| compound | space group | case | method | remark | result |
|---|---|---|---|---|---|
| aluminium oxide | R-3c | cleavage along the (01-11) plane, corundum-type structure, a corrugated cut whose sides interlock by 0.44 Å, with O outermost on both sides | r2SCAN | not checked against measurements; may depend on the slab's thickness | relaxed work of separation (both faces together, in the 1×1 cell) 4.61 J/m² |
| zirconium mononitride | Fm-3m | cleavage along the (111) plane, cut with steps, periodic cell with sides 6.49 and 6.49 Å and included angle 60° | RPBE on rescaled r2SCAN geometries | not checked against measurements | relaxed work of separation (both faces together, for the lowest structure found in r2SCAN) 4.20 J/m² |
| Rh | Fm-3m | cleavage through a sheet of Pt on Rh sites in the (111) plane, 4.0 Pt per nm² or 1 per 4 primitive cells of the plane, neutral cell, cut between atomic planes 2.19 Å apart | PBEsol on rescaled r2SCAN geometries | not checked against measurements; may be of another magnetic state | relaxed work of separation (both faces together) 4.67 J/m² |
| TaN | P-62m | cleavage on the (10-11) plane, ε-phase structure, cut between atomic planes 0.53 Å apart, with N outermost on both sides | PBEsol on rescaled r2SCAN geometries | not checked against measurements; may be of another magnetic state | relaxed work of separation (both faces together, in the 1×1 cell) 5.35 J/m²; rigid work of separation (both faces together, unrelaxed) 5.99 J/m²; peak traction (in rigid separation, estimated at r2SCAN's peak opening) 50.2 GPa |
| ruthenium metal | P63/mmc | cleavage fracture on a (0001) plane decorated with Au_Ru substitutional defects, Au areal density 3.95 nm⁻², i.e. 1 per 4 in-plane primitive cells, uncharged cell, interlayer spacing 2.13 Å at the cut | PBEsol on rescaled r2SCAN geometries | not checked against measurements | relaxed work of separation (both faces together) 5.05 J/m² |
| molybdenum | Im-3m | cleavage fracture on a (100) plane decorated with La_Mo substitutional defects, La areal density 2.52 nm⁻², i.e. 1 per 4 in-plane primitive cells, uncharged cell, interlayer spacing 1.58 Å at the cut | r2SCAN | not checked against measurements; r2SCAN probably overstates the clean faces' magnetism | relaxed work of separation (both faces together) 4.69 J/m² |
| beryllia | P63mc | cleavage along the (10-10) plane, WZ, layer spacing at cut 1.56 Å, both faces Be–O terminated | r2SCAN | not checked against measurements | relaxed work of separation (both faces together, in the 1×1 cell) 2.84 J/m²; rigid work of separation (both faces together, unrelaxed) 4.85 J/m²; peak traction (in rigid separation) 40.9 GPa; opening at the peak traction 0.4 Å; rigid work of separation per broken bond 1.79 eV |
| lead(II) telluride | Fm-3m | cleavage along the (111) plane, split across an interplanar gap of 1.89 Å, exposing tellurium on one face and lead on the opposite face | r2SCAN | not checked against measurements; may depend on the slab's thickness | relaxed work of separation (both faces together, in the 1×1 cell) 1.395 J/m²; rigid work of separation (both faces together, unrelaxed) 2.12 J/m²; rigid work of separation per broken bond 0.82 eV |
| barium fluoride | Fm-3m | cleavage along the (100) plane, CaF2-type lattice, split-layer cleavage with F outermost on each face | HSE06 on r2SCAN geometries | not checked against measurements | relaxed work of separation (both faces together, in the 1×1 cell) 1.321 J/m² |
| copper | Fm-3m | cleavage fracture on a (100) plane decorated with Cr_Cu substitutional defects, Cr areal density 3.92 nm⁻², i.e. 1 per 4 in-plane primitive cells, uncharged cell, interlayer spacing 1.79 Å at the cut | RPBE on rescaled r2SCAN geometries | not checked against measurements | relaxed work of separation (both faces together) 2.55 J/m² |
| lead(II) selenide | Fm-3m | cleavage along the (111) plane, cleaved with a step, in-plane cell dimensions 4.37 × 7.57 Å | r2SCAN+rVV10 on r2SCAN geometries | not checked against measurements; may depend on the slab's thickness | relaxed work of separation (both faces together, for the lowest structure found in r2SCAN) 1.053 J/m² |
| BZO | Pm-3m | cleavage along the (110) plane, cubic perovskite structure, cleavage dividing the atoms of one atomic plane between the two halves, O-terminated on both surfaces | PBEsol on rescaled r2SCAN geometries | not checked against measurements | relaxed work of separation (both faces together, in the 1×1 cell) 2.58 J/m² |